Compound & Space group & Case & Functional & Remark & Result \\
\hline
a (111) superlattice of perovskite CaTiO3 and CaZrO3 & - & 2 and 2 cation planes in turn, stress-free, space group Pc & GGA-PBEsol & not checked against measurements & minimum Γ-point optical phonon wavenumber (40-atom cell, without LO/TO splitting) 93 cm-1; frequency of the hardest optical Γ mode in the 40-atom cell with no LO-TO correction 787 cm-1 \\
(-111) face of β-ZrF4 & - & reaction ZrH2* + F* + SiH4(g) → ZrH3* + SiH3F(g) at a top Zr atom (originally bonded to 6 F), lateral cell area of 1.80 nm² & HSE06-D3(BJ)//r2SCAN+rVV10 & not checked against measurements & ΔE_uptake of the ligand 0.75 eV \\
Si3N4 (amorphous, 4.3 NH2 + 4.3 NH per nm²) & - & O atom (in a molecule with no bond to the surface; bonded to C; accepting an H bond from N) of intact adsorbed acetic acid, at a coverage of 0.86/nm² & HSE06 ΔSCF on r2SCAN+rVV10 geometries & its lab check passed, but had no case like this; one small patch, and a learned potential made the glass; the surface is metastable, as it has a lower form & EB(O 1s) (adsorbate-free surface E_vac = 0, calibrated to one experimental line) 535.91 eV \\
underdense amorphous InGaZnO4 of density 5.24 g/cm³ & - & O atom (bonded to 1 In and 2 Zn; to 1 In, 1 Ga and 2 Zn without the defect; 3.46 Å from the defect) at an O vacancy with one H 3.1 Å away (charge -1; as H on metal; the missing O was bonded to 1 In, 2 Ga and 1 Zn; the metals nearest to the vacant site are Zn at 1.6 Å, In at 2.0 Å, Ga at 2.3 Å, In at 3.2 Å and Ga at 3.4 Å) & r²SCAN & not checked against measurements; a learned potential made the glass; it may ionize in a larger cell; metals trap two of the electrons, and in HSE06 such forms are almost never as stable as charge +1; without the cell's charged background, about 0.2 eV higher per unit of positive charge; with the core hole its sign may differ & initial-state chemical shift of the O 1s binding energy from its mean in the defect-free film -1.03 eV; defect-induced initial-state shift in the O 1s binding energy of the same atom -0.77 eV \\
SiH3CH3* → SiH2CH3* + H* step on Si-terminated t-MoSi2(112) at a C6H6 precoverage of 1.8 nm⁻² & - & simulation cell of 1.65 nm² in the surface plane & optB88-vdW//rev-vdW-DF2 & the same calculation in rev-vdW-DF2 missed its lab check on clean surfaces' barriers; the clean surface's cell may differ in width & ΔETS relative to the clean surface (gas-phase reference for both) 0.04 eV \\
polar orthorhombic (Pca21) ZrO2 with Be on 3.12% of the cation sites and compensating vacancies on 1.56% of the O sites & - & (001) film at -2% biaxial strain, one quasi-random Zr31BeO63 cell, uniform polarization reversal through the tetragonal structure & HSE06 on r2SCAN+rVV10 geometries & not checked against measurements; the path passes a structure below both polar states & barrier height for polarization switching 18.6 meV per formula unit \\
amorphous tin zinc oxide (Sn:Zn = 1:1 in atomic ratio) with interstitial hydrogen & - & q = +1, O–H group with O–Zn = 1.91, 1.99, 2.11 Å and H···O = 1.59 Å to the next O & r²SCAN & a learned potential made the glass; this method's wavenumbers just missed their lab check & harmonic ν(O-H) 3023 cm-1; O-H bond length 0.999 Å; q_Bader(H) 0.63 e \\
polar orthorhombic (Pca21) HfO2 with N on 3.12% of the anion sites and compensating vacancies on 1.56% of the O sites & - & (111)-oriented film under +2% in-plane biaxial strain, Hf32O61N2 cell, homogeneous polarization reversal in which the polar layers become spacers and the spacers become polar & r²SCAN & not checked against measurements & energy of the switched state relative to the initial state, with the dopant sites unchanged 23.2 meV per formula unit; spontaneous polarization Ps (half the switched charge along c) 43.3 μC/cm2 \\
α-cristobalite SiO2(101) with OSiMe3 and OH coverages of 2.4 and 2.4 nm⁻² & - & C atom (in a molecule with no bond to the surface; bonded to H and 2 N) of intact adsorbed imidazole, at a coverage of 0.61/nm² & PBEsol ΔSCF on r2SCAN+rVV10 geometries & not checked against measurements; one of several forms of this termination & core-level C 1s binding-energy shift (relative to C bonded to H and 2 N in gaseous imidazole) -0.83 eV \\
zincblende aluminium arsenide & - & aluminum antisite on the arsenic site, overall spin moment 0 μB when the defect charge is +4, 1 μB when it is +3 & HISS & one charge is never the lowest (negative U); from an extrapolated curve; such barriers missed their lab check, and real ones can be far lower & Eb,n (classical, CC diagram, q = +4 before capture) 1.38 eV \\
single In adatom at a triangular-microfacet step edge (B step) on the (111) face of Rh & - & - & GGA-PBEsol & the same calculation in r2SCAN+rVV10 missed its lab check on metal adatoms & E_ads at the step foot (vs. free atom, negative = bound) -4.496 eV \\
the gas-phase protolysis WCl6 + H2O2 → W(OOH)Cl5 + HCl & - & - & transition-state theory with Eckart tunneling on ωB97M-V//ωB97X-D3(BJ) (ωB97X-V for some structures) & this method missed its lab check on rates & base-10 logarithm of the limiting high-pressure rate constant k∞ in cm³ molecule⁻¹ s⁻¹ at 100 °C -24.5; base-10 logarithm of the limiting high-pressure rate constant k∞ in cm³ molecule⁻¹ s⁻¹ at 200 °C -22.2; base-10 logarithm of the limiting high-pressure rate constant k∞ in cm³ molecule⁻¹ s⁻¹ at 300 °C -20.6; base-10 logarithm of the limiting high-pressure rate constant k∞ in cm³ molecule⁻¹ s⁻¹ at 400 °C -19.4 \\
MgZn3Se4 & P-43m & Cu on Zn's site, an ordered alloy, with the pure elements as reservoirs & r2SCAN with HSE06 band edges & not checked against measurements & E_form (EF at midgap) 1.64 eV; most stable charge state with the Fermi level at midgap -1 e \\
gas-phase ligand-exchange reaction Co(CH2CHCH2)(CO)3 + SiCl4 → CoCl(CO)3 + SiCl3CH2CHCH2 & - & - & PBE0-D3(BJ)//ωB97X-D3(BJ) & not checked against measurements & enthalpy of the singlet transition state for step 1 of 2 relative to the separated reactants at 298 K 159.9 kJ mol⁻¹ \\
(111) surface of iridium with 25% of its fcc hollows occupied by oxygen in a 2×2 superstructure & - & Ga atom (in Cl2Ga; bonded to 2 Cl, and to 2 Ir of the surface) of reacted GaCl3 (split into Cl2Ga (on Ir) and Cl (on Ir)), at a coverage of 0.98/nm² & r2SCAN ΔSCF on r2SCAN+rVV10 geometries & its lab check passed, but had no case like this; its calibration, in a metal, may not carry over; other products may be lower & Ga 2p3/2 binding energy (referenced to the Fermi level, calibrated to one measured line) 1116.78 eV \\
an As vacancy near the interface of Al2O3 on In0.5Ga0.5As(110) & - & 5.0 Å into the In0.5Ga0.5As from interface 1, the upper (110) face of In0.5Ga0.5As against Al2O3, at a site bonded to 2 Ga + 2 In, Fermi level at the VBM of In0.5Ga0.5As, against grey As & HISS & one site in one model; includes a wider rearrangement of the stack; not converged with the cell's size; not checked against measurements & formation energy, charge state -2 5.29 eV; formation energy, charge state -3 6.28 eV \\
Al(C2H5)I2 on Al/Cu-terminated θ-CuAl2(101) & - & - & r2SCAN+rVV10//rev-vdW-DF2 & the same calculation in rev-vdW-DF2 missed its lab check on binding energies; some starts fell apart, so it may be short-lived & harmonic ΔG_ads at 200 °C, 10 Pa -0.72 eV; harmonic ΔG_ads at 300 °C, 10 Pa -0.45 eV; harmonic ΔG_ads at 400 °C, 10 Pa -0.18 eV \\
clean (10-10) surface of AlN & - & C atom (in C4H10Al; bonded to 2 H, C and Al) of reacted AlEt3 (split into C4H10Al (on Al and N) and C2H5 (on Al)), at a coverage of 1.08/nm² & PBEsol ΔSCF on r2SCAN+rVV10 geometries & its lab check passed, but had no case like this; other products may be lower & EB(C 1s) (adsorbate-free surface E_vac = 0, calibrated to one experimental line) 289.14 eV \\
monoclinic HfO2 & P21/c & Al on Hf's site next to Ta on Hf's site, charge -1, spin 1/2, about C1 symmetry, nucleus: Al with 6 O at 1.85 to 2.10 Å, part of the defect, 3.76 Å from the atom with the most spin & DD-PBE0 on HSE06 geometries & the isotropic part lacks core polarization & ²⁷Al isotropic hyperfine coupling constant 3.86 MHz; b(²⁷Al) = (A∥ − A_iso)/2 0.48 MHz \\
4H-carborundum & P63mc & complex formed by fluorine at the carbon position and vanadium at the silicon position, 4H polytype, charge 0, spin 1, on the hexagonal site of Si and the quasi-cubic site of C, about Cs symmetry, nucleus: Si with 4 C at 1.85 to 1.91 Å, 3.07 Å from the atom with the most spin, mean of 2 alike & HSE & the isotropic part lacks core polarization & isotropic part of the ²⁹Si hyperfine tensor -11.7 MHz; anisotropic ²⁹Si hyperfine constant b (A∥ = a + 2b) -0.85 MHz \\
amorphous In-Ga-O with In:Ga = 1:2 & - & H atom (neighbours Ga at 1.70 Å (which has 4 O), In at 1.83 Å (4 O); nearest O at 2.25 and 2.50 Å) at an O vacancy with one H 2.4 Å away (charge 0; as H on metal; the missing O was bonded to 2 In and 1 Ga; the metals nearest to the vacant site are Ga at 1.7 Å, In at 2.0 Å, In at 2.6 Å, In at 3.1 Å and Ga at 3.5 Å) & r²SCAN & a learned potential made the glass; this form is never the stable one in HSE06 & s-orbital spin population in the atom's PAW sphere 0.006 electrons \\
niobium trialuminide & I4/mmm & vacancy-mediated migration of calcium, substitutional on the Al site, paired with V_Al & optB86b-vdW on r2SCAN geometries & the same calculation in r2SCAN missed its lab check & diffusion activation energy at constant vacancy concentration 1.29 eV \\
pristine Al(111) & - & surface Al atom (bonded to 9 Al, and to C of the adsorbate; 0.3 Å above the adsorbate-free surface's top heavy atom) beside intact adsorbed hexafluorobutadiene, at a coverage of 0.91/nm² & RPBE ΔSCF on r2SCAN+rVV10 geometries & its lab check passed, but had no case like this; at best metastable, as a reacted form is lower & Al 2p3/2 binding energy (referenced to the Fermi level, calibrated to one measured line) 72.59 eV; ΔBE(Al 2p3/2) vs. the substrate peak -0.06 eV \\
alpha-aluminum(III) oxide & - & cobalt at the aluminum position, overall spin moment 1 μB when the defect charge is +1, 0 μB when it is 0 & r²SCAN & such energies were too low in their lab check & Eem for electron capture at q = +1 (vertical, if radiative) 5.46 eV; vertical photoionisation energy for electron release from charge state 0 7.14 eV; vertical hole photoionization energy of the defect in charge state +1 1.69 eV \\